Simulation summary

We ran rev-vdW-DF2 on the reaction SiH2I* → SiH2* + I* on Si/Ti-terminated Ti5Si3(0001) (remark: not checked against measurements; the program warned about an electronic state) and found that its reaction energy E_rxn, non-interacting separate adsorbates is -1.06 eV. We ran HSE06-D3(BJ)//r2SCAN+rVV10 on the etch step (*Ge)3GeBr + Br2(g) → (*Ge)2GeBr2 + *GeBr (Br2 breaking the Ge-Ge back bond) on H-terminated Ge(111) with one H per top-layer Ge atom (surface unit cell of 1.25 nm²) (remark: not checked against measurements; a ligand bridges two atoms, which the equation doesn't show; other bonds change too) and found that its E(product) − E(separated reactants) is 0.28 eV. When the reaction Rh(cod)(Cp)* + O* → Rh(Cp)* + cyclo[CH(O)CH2CH2CHCHCH2CH2CH]* on Rh(100) (cod: 1,5-cyclooctadiene) is calculated with RPBE//rev-vdW-DF2 (remark: this method puts whole depositions too far uphill), the reaction energy E_rxn, non-interacting separate adsorbates is -0.55 eV. When the reaction Ta((CH3)3CN)(HN(CH3)2)(N(CH3)2)2N* → Ta((CH3)3CN)(N(CH3)2)2N* + HN(CH3)2* on N-terminated ε-TaN(10-11) is calculated with r2SCAN+rVV10//rev-vdW-DF2 (remark: this method puts whole depositions too far uphill), the reaction energy E_rxn, non-interacting separate adsorbates is -1.63 eV. When the reaction Si-O + CH3OH → Si-OCH3 + H-O of one molecule with one Si-O bond in amorphous Si42C10O64 cell representing H-free SiOC with 9 at.% C (attack on the Si of an SiO4 unit at one 1.67 Å bond chosen for a low saddle point, leaving O shared by 2 Si with a bridging angle of 133°) is calculated with rev-vdW-DF2 on r2SCAN+rVV10 geometries (remark: the same calculation in r2SCAN+rVV10 missed its lab check on reaction energies; the glass is a bond-switching model), the ΔE_r with respect to the isolated gas molecule and the empty glass host (exothermic if < 0) is -1.34 eV. When the cleavage of AlCl2* into AlCl* and Cl* on Al/Cu-terminated η2-CuAl(001) (setting with b shortest and a longest) is calculated with r2SCAN+rVV10//rev-vdW-DF2 (remark: this method puts whole depositions too far uphill), the reaction energy E_rxn, non-interacting separate adsorbates is 0.17 eV. When the reaction Al(dmap)(CH3)2* → Al(CH3)2* + dmap* on Cu(111) (dmap: 1-dimethylamino-2-propoxide) is calculated with rev-vdW-DF2 (remark: this method puts whole depositions too far uphill), the reaction energy E_rxn, non-interacting separate adsorbates is 0.83 eV. We ran r2SCAN+rVV10//rev-vdW-DF2 on the reaction Al(C2H5)2I* → Al(C2H5)I* + C2H5* on Al/Cu-terminated θ-CuAl2(101) (remark: this method puts whole depositions too far uphill; a bond is so stretched that an adsorbate may be little more than its pieces) and found that its reaction energy E_rxn, non-interacting separate adsorbates is 0.04 eV. We ran r2SCAN+rVV10//rev-vdW-DF2 on the reaction CH3N(CH3)CH2C(CH3)O* → CH3N(CH3)CH2C(CH2)O* + H* on Ni/Si-terminated NiSi(010) (axes b < a < c) (remark: not checked against measurements) and found that its reaction energy E_rxn, non-interacting separate adsorbates is 0.44 eV. We ran RPBE//rev-vdW-DF2 on HCl* → Cl* + H* on mixed Al/Rh-terminated RhAl(110), Cl-precovered at 6.9 per nm² (1.01 nm² surface supercell) (remark: not checked against measurements; an adsorbed state may be short-lived) and found that its reaction energy E_rxn, non-interacting separate adsorbates is -0.71 eV. We ran RPBE//rev-vdW-DF2 on the reaction Al(C2H5)(acac)* → Al(acac)* + C2H5* on Al-terminated Ni2Al3(10-11) (acac: acetylacetonate) (remark: this method puts whole depositions too far uphill) and found that its reaction energy E_rxn, non-interacting separate adsorbates is 0.46 eV. When the reaction Ti(Cp)* + H* → Ti* + CpH* on Si/Ti-terminated C54-TiSi2(131) (axes a < b < c) is calculated with r2SCAN+rVV10//rev-vdW-DF2 (remark: this method puts whole depositions too far uphill), the reaction energy E_rxn, non-interacting separate adsorbates is 1.71 eV. When the reaction of adsorbed AlH3Br with adsorbed ZrBr3 to adsorbed ZrHBr3 and adsorbed AlH2Br on Al-terminated D0₂₃-ZrAl3(110) is calculated with optB88-vdW//rev-vdW-DF2 (remark: this method puts whole depositions too far uphill), the reaction energy E_rxn, non-interacting separate adsorbates is -0.81 eV. When the reaction N-SiH2(NEt2)* + NH2 → N-SiH2(NH2)* + NEt2 (ligand's substitution by a radical; following N-H* + SiH2(NEt2)2 → N-SiH2(NEt2)* + HNEt2; the grafted Si is bonded to one NH of the surface) on β-Si3N4(0001) with 6.0 NH2 and 6.0 NH per nm² (1.50 nm² cell) is calculated with rev-vdW-DF2//r2SCAN+rVV10 (remark: not checked against measurements), the ΔE_rxn from the separated reactants to the separated products is -0.60 eV, the reaction energy from separated reactants to adsorbed products, before desorption is -0.84 eV and the desorption energy E_des (gaseous product) is 0.23 eV. When *CH3C(CH3)NH → *CH3C(CH2)NH + *H on the Hf/N-terminated HfN(100) facet is calculated with rev-vdW-DF2 (remark: not checked against measurements), the reaction energy E_rxn, non-interacting separate adsorbates is -0.44 eV. We ran ωB97M-V//r2SCAN+rVV10 on the reaction SH* → S* + H* (decomposition of an adsorbed fragment; the group's H moves to a surface As atom that is bonded to its site) at two bonded surface atoms (Ga-SH and As-H) on otherwise clean GaAs(110) (1.35 nm² cell) (remark: not checked against measurements) and found that its E_rxn to the product, at the best site located is 0.95 eV.